bare TiO2 anatase (101) surface, surface O atom (bonded to 2 Ti, and to In of the adsorbate; level with the adsorbate-free surface's top heavy atom) beside intact adsorbed InMe3, areal coverage of 0.86 per square nanometer by r2SCAN ΔSCF on r2SCAN+rVV10 geometries (remark: its lab check passed, but had no case like this) => O 1s BE (vs. E_vac of the adsorbate-free surface, one-point calibration to experiment) 535.66 eV, O 1s chemical shift referenced to the substrate's own O 1s line 0.08 eV, O 1s CLS in the initial-state approximation, relative to the substrate peak -0.02 eV, O 1s XPS shift due to final-state effects, measured from the substrate's own peak 0.10 eV
silanol-terminated SiO2 (α-cristobalite, (101) face) with 4.9 single ≡Si–OH sites per nm², surface O atom (bonded to Si, and to Mo of the adsorbate; 0.3 Å below the adsorbate-free surface's top heavy atom) beside the adsorbed product of the step O-MoCl4* + H2O2 → O-MoCl3(OOH)* + HCl (earlier: MoCl5 binds at O-H and loses Cl as HCl), areal coverage of 0.61 per square nanometer by PBEsol ΔSCF on r2SCAN+rVV10 geometries (remark: its lab check passed, but had no case like this; the product may have lower forms) => O 1s BE (vs. E_vac of the adsorbate-free surface, one-point calibration to experiment) 537.90 eV, O 1s chemical shift referenced to the substrate's own O 1s line -0.04 eV
bare a-HfO2 surface, O atom (in OH; bonded to H, and to Hf of the surface; accepting an H bond from O) of reacted H2O (split into OH (on Hf) and H (on O)), areal coverage of 0.84 per square nanometer by HSE06 ΔSCF on r2SCAN+rVV10 geometries (remark: its lab check passed, but had no case like this; one small patch, and a learned potential made the glass; other products may be lower) => O 1s BE (vs. E_vac of the adsorbate-free surface, one-point calibration to experiment) 536.73 eV, O 1s chemical shift referenced to the substrate's own O 1s line 1.11 eV
bare (-111) surface of monoclinic ZrO2, surface O atom (bonded to Zr, and to Si of the adsorbate; 0.7 Å above the adsorbate-free surface's top heavy atom) beside the adsorbed product of the step SiCl3* → SiCl2* + Cl* (earlier: Si2Cl6 dissociates at its bond to SiCl3; SiCl3 = trichlorosilyl), areal coverage of 0.75 per square nanometer by r2SCAN ΔSCF on r2SCAN+rVV10 geometries (remark: its lab check passed, but had no case like this; the product may have lower forms) => O 1s BE (vs. E_vac of the adsorbate-free surface, one-point calibration to experiment) 535.35 eV, O 1s chemical shift referenced to the substrate's own O 1s line 0.20 eV, O 1s CLS in the initial-state approximation, relative to the substrate peak -0.62 eV, O 1s XPS shift due to final-state effects, measured from the substrate's own peak 0.82 eV
hydroxylated α-Al2O3 (0001) facet with bridge-bonded OH at a surface concentration of 15.3/nm², surface O atom (bonded to 2 Al, and to Sb of the adsorbate; accepting an H bond from O; level with the adsorbate-free surface's top heavy atom) beside the adsorbed product of the step O-H* + Sb(OEt)3 → O-Sb(OEt)2* + EtOH, areal coverage of 0.73 per square nanometer by r2SCAN ΔSCF on r2SCAN+rVV10 geometries (remark: its lab check passed, but had no case like this; the product may have lower forms; less sure, as electrons probably drifted into a level that the hole pulls down) => O 1s BE (vs. E_vac of the adsorbate-free surface, one-point calibration to experiment) 534.45 eV, O 1s chemical shift referenced to the substrate's own O 1s line 0.20 eV, O 1s XPS shift due to final-state effects, measured from the substrate's own peak -0.19 eV
bare bixbyite In2O3(111), surface O atom (bonded to 3 In, and to Si of the adsorbate; 0.2 Å above the adsorbate-free surface's top heavy atom) beside reacted SiF4 (split into F3Si (on O) and F (on In)), coverage 0.56 per nm² by PBEsol ΔSCF on r2SCAN+rVV10 geometries (remark: its lab check passed, but had no case like this; other products may be lower) => O 1s BE (vs. E_vac of the adsorbate-free surface, one-point calibration to experiment) 536.80 eV, O 1s chemical shift referenced to the substrate's own O 1s line 1.69 eV
hydroxylated (0001) surface of wurtzite ZnO with 5.6 bridging OH groups per nm², surface O atom (bonded to H and Zn, and to Hf of the adsorbate; donating an H bond to O; 0.5 Å above the adsorbate-free surface's top heavy atom; one of 2 alike) beside intact adsorbed HfCp(NMe2)3, areal coverage of 0.92 per square nanometer by HSE06 ΔSCF on r2SCAN+rVV10 geometries (remark: its lab check passed, but had no case like this; the slab has an unscreened polarization field; partly dissociated, with a bond stretched by over 18%; the slab's own field lowers the top's lines by roughly 0.2 eV against the substrate's; a bond of the surface opens) => O 1s BE (vs. E_vac of the adsorbate-free surface, one-point calibration to experiment) 533.64 eV, O 1s chemical shift referenced to the substrate's own O 1s line 0.52 eV
clean (110) surface of tantalum, O atom (bonded to 3 Ta of the surface; one of 2 alike) of reacted O2 (split into 2 × O (on Ta)), areal coverage of 0.81 per square nanometer by r2SCAN ΔSCF on r2SCAN+rVV10 geometries (remark: other products may be lower) => O 1s binding energy (referenced to the Fermi level, calibrated to one measured line) 530.59 eV
F- and NH-terminated amorphous Si3N4 (4.3 and 4.3 per nm², respectively), O atom (in C2H3O2; bonded to C; accepting an H bond from N) of reacted acetic acid (split into C2H3O2 (on Si) and H (on N)), areal coverage of 0.86 per square nanometer by r2SCAN ΔSCF on r2SCAN+rVV10 geometries (remark: its lab check passed, but had no case like this; one small patch, and a learned potential made the glass; the surface is metastable, as it has a lower form; other products may be lower) => O 1s BE (vs. E_vac of the adsorbate-free surface, one-point calibration to experiment) 537.07 eV
bare hexagonal La2O3(0001) surface, O atom (in C5H7O2; bonded to C, and to 2 La of the surface) of reacted acetylacetone (enol) (split into C5H7O2 (on La) and H (on O)), areal coverage of 0.83 per square nanometer by HSE06 ΔSCF on r2SCAN+rVV10 geometries (remark: its lab check passed, but had no case like this; other products may be lower; a little less sure, as it converged slowly) => O 1s BE (vs. E_vac of the adsorbate-free surface, one-point calibration to experiment) 536.12 eV
bare Si0.5Ge0.5(100), with buckled dimers (p(2×2)), O atom (in OH; bonded to H, and to Si and Ge of the surface) of reacted H2O2 (split into OH (on Ge and Si) and OH (on Si)), coverage 0.82 per nm² by PBEsol ΔSCF on r2SCAN+rVV10 geometries (remark: one random arrangement of the alloy; other products may be lower) => O 1s BE (vs. E_vac of the adsorbate-free surface, one-point calibration to experiment) 538.04 eV
Ir(111) slab with a p(2×2) array of O adatoms in threefold fcc positions (¼ monolayer), surface O atom (bonded to 3 Ir, and to Si of the adsorbate; 0.3 Å above the adsorbate-free surface's top heavy atom) beside intact adsorbed SiBr4, areal coverage of 0.98 per square nanometer by PBEsol ΔSCF on r2SCAN+rVV10 geometries (remark: its lab check passed, but had no case like this; at best metastable, as a reacted form is lower) => O 1s binding energy (referenced to the Fermi level, calibrated to one measured line) 530.52 eV
Ru(0001), with a quarter layer of O in hcp hollows (2×2), O atom (bonded to C; one of 3 alike) of intact adsorbed Cr(CO)6, coverage 0.99 per nm² by RPBE ΔSCF on r2SCAN+rVV10 geometries (remark: its lab check passed, but had no case like this; at best metastable, as a reacted form is lower) => O 1s binding energy (referenced to the Fermi level, calibrated to one measured line) 532.86 eV
clean (111) surface of aluminum, O atom (in C6O5W; bonded to C; one of 5 alike) of reacted W(CO)6 (split into C6O5W (on Al) and O (on Al)), areal coverage of 0.91 per square nanometer by r2SCAN ΔSCF on r2SCAN+rVV10 geometries (remark: its lab check passed, but had no case like this; other products may be lower) => O 1s binding energy (referenced to the Fermi level, calibrated to one measured line) 532.74 eV
pristine Cu2O(111), O atom (bonded to H and C, and to Cu of the surface; donating an H bond to O) of intact adsorbed iPrOH, areal coverage of 0.81 per square nanometer by HSE06 ΔSCF on r2SCAN+rVV10 geometries (remark: its lab check passed, but had no case like this; another termination may be more stable; the surface is metastable, as it has a lower form; includes a rearrangement of the slab) => O 1s BE (vs. E_vac of the adsorbate-free surface, one-point calibration to experiment) 538.57 eV, O 1s chemical shift referenced to the substrate's own O 1s line 2.90 eV
amorphous InGaZnO4 with 6.9 OH per nm², surface O atom (bonded to Ga and Zn, and to Sn of the adsorbate; 0.8 Å below the adsorbate-free surface's top heavy atom) beside the adsorbed product of the step O-SnBr3* + H2O → O-SnBr2(OH)* + HBr (earlier: SnBr4 binds at O-H and loses Br as HBr), coverage 0.86 per nm² by HSE06 ΔSCF on r2SCAN+rVV10 geometries (remark: its lab check passed, but had no case like this; one small patch, and a learned potential made the glass; the surface is metastable, as it has a lower form; the product may have lower forms) => O 1s BE (vs. E_vac of the adsorbate-free surface, one-point calibration to experiment) 535.33 eV, O 1s chemical shift referenced to the substrate's own O 1s line 0.79 eV
unpassivated diamond (100) 2×1 with symmetric dimers, O atom (bonded to Mo) of intact adsorbed MoO2Cl2, areal coverage of 0.99 per square nanometer by PBEsol ΔSCF on r2SCAN+rVV10 geometries (remark: its lab check passed, but had no case like this; partly dissociated, with a bond stretched by over 18%; less sure, as electrons probably drifted into a level that the hole pulls down) => O 1s BE (vs. E_vac of the adsorbate-free surface, one-point calibration to experiment) 536.61 eV
pristine GaAs(110), O atom (bonded to C) of intact adsorbed CO, areal coverage of 0.74 per square nanometer by PBEsol ΔSCF on r2SCAN+rVV10 geometries (remark: its lab check passed, but had no case like this; less sure, as electrons probably drifted into a level that the hole pulls down) => O 1s BE (vs. E_vac of the adsorbate-free surface, one-point calibration to experiment) 539.05 eV
O-enriched TiN(001)/monoclinic ZrO2(010)/TiN(001) heterostructure (O excess of 5.5 nm⁻²), O atom (bonded to 2 Zr at 1.99 to 2.18 Å and 1 La at 2.19 Å; bonded to the added La; 2.6 Å into the monoclinic ZrO2(010) from the electrode's outer plane) at La on Ti's site (0.6 Å outside the electrode's outer plane) in a stack by PBEsol ΔSCF on r2SCAN geometries (remark: atoms' shifts narrowly missed their lab check; one small model of the interface; the oxide's binding energies are probably too high) => O 1s BE (vs. E_F, calibrated to one measured line) 529.91 eV